First-principles data

* Mo (molybdenum) [Im-3m, cubic], substitutional Al-Ti pair (both on Mo sites), 108-site supercell, pair separation 4.47 Å, lattice-site separation 4.46 Å, 2 common host neighbors: DFT-r2SCAN minimum Ti-Mo distance 2.74 Å, offset Δr(Ti) from the lattice site 0.01 Å